Calculated properties

crystal; system; method; remark; result
wurtzite GaN with Sc on 16.7% of the cation sites; (0001) film at -2% biaxial strain, one quasi-random Ga40Sc8N48 cell, lowest unconstrained path found for polarization reversal in 48 formula units; r²SCAN+rVV10; -; "transition-state cell volume normalised by the number of cation sites 23.45 Å^3; c/a ratio in the transition-state geometry 1.699; computed bandgap (at the transition state) 2.56 eV"
Hf₀.₅Zr₀.₅O₂ (Pca2₁) doped with Si at 6.25% of the cation sublattice; fully relaxed at zero stress, one Hf₁₅Zr₁₅Si₂O₆₄ special quasirandom structure, uniform switching path that exchanges the polar and spacer layers; r²SCAN+rVV10; another path to the same state is lower; "transition-state cell volume normalised by the number of cation sites 34.98 Å^3; computed bandgap (at the transition state) 4.89 eV"
wurtzite AlN co-doped with Zn (12.5% of cation sites) and Ti (12.5% of cation sites); unstressed, one Al₃₆Zn₆Ti₆N₄₈ SQS, uniform polarity inversion across the flat-layer hexagonal state; r²SCAN+rVV10; -; "transition-state cell volume normalised by the number of cation sites 20.37 Å^3; c/a ratio in the transition-state geometry 1.297; computed bandgap (at the transition state) 0.76 eV"
HfO₂ (polar orthorhombic, No. 29) doped with Al and Ta on 3.12% and 3.12% of the cation sites respectively; zero stress, one Hf₃₀AlTaO₆₄ special quasirandom structure (SQS); r²SCAN+rVV10; -; "volume/cation 32.90 Å^3; mean displacement of the anions along the polar axis from the cubic fluorite positions 0.273 Å"
tetragonal P42/nmc phase of ZrO₂ with Si on 6.25% of the cation sublattice and charge-uncompensated vacancies on 1.56% of the O sublattice; zero stress, one Zr₃₀Si₂O₆₃ special quasirandom structure (SQS); r²SCAN+rVV10; -; volume/cation 33.21 Å^3
wurtzite Ga0.75Sc0.25N with B on 16.7% of the cation sites; stress-free, one quasi-random Ga28Sc12B8N48 cell, lowest unconstrained path found for polarization reversal in 48 formula units; r²SCAN+rVV10; -; "transition-state cell volume normalised by the number of cation sites 22.53 Å^3; c/a ratio in the transition-state geometry 1.553; computed bandgap (at the transition state) 2.71 eV"
gadolinium-doped tetragonal HfO₂ (space group P42/nmc) with Gd on 6.25% of its cation sites and compensating vacancies on 1.56% of its O sites; polar-phase (111) in-plane lattice, ε∥ = +3%, this phase in its lowest-energy epitaxial orientation, single quasirandom Hf₃₀Gd₂O₆₃ supercell; r²SCAN+rVV10; the tetragonal cell is distorted, and is tetragonal only on average; "volume/cation 34.21 Å^3; mean in-plane stress (tensile positive) 4.3 GPa"
Pca21-phase HfO₂ doped with 12.5% Al and 6.25% Si (cation-site basis) and containing 3.12% compensating O vacancies (O-site basis); zero stress, one Hf₂₆Al₄Si₂O₆₂ special quasirandom structure (SQS); r²SCAN+rVV10; -; "volume/cation 32.57 Å^3; mean displacement of the anions along the polar axis from the cubic fluorite positions 0.175 Å"
tetragonal (P42/nmc) HfO2 with Ni on 3.12% of the cation sites and compensating vacancies on 1.56% of the O sites; stress-free, one quasi-random Hf31NiO63 cell; r²SCAN+rVV10; the tetragonal cell is distorted, and is tetragonal only on average; "volume/cation 32.98 Å^3; spin-only net moment per cell, calculation started from ferromagnetic alignment 2 Bohr magnetons"
ZrO₂, tetragonal, S.G. P42/nmc, cation sites 6.25% La and 3.12% Mo; zero stress, one Zr₂₉La₂MoO₆₄ special quasirandom structure (SQS); r²SCAN+rVV10; -; volume/cation 34.31 Å^3
wurtzite GaN co-doped with Mg (4.17% of cation sites) and Ti (4.17% of cation sites); cell relaxed to zero stress, single Ga₄₄Mg₂Ti₂N₄₈ SQS, lowest-energy polarization inversion path found with no imposed uniformity, 48 f.u.; r²SCAN+rVV10; -; "transition-state cell volume normalised by the number of cation sites 23.34 Å^3; c/a ratio in the transition-state geometry 1.640; computed bandgap (at the transition state) 2.37 eV"
wurtzite GaN alloyed with Mg at 4.17% of the metal sites and O at 4.17% of the non-metal sites; unstressed, one Ga₄₆Mg₂N₄₆O₂ SQS, uniform polarity inversion across the flat-layer hexagonal state; r²SCAN+rVV10; -; "transition-state cell volume normalised by the number of cation sites 22.21 Å^3; c/a ratio in the transition-state geometry 1.414; computed bandgap (at the transition state) 1.89 eV"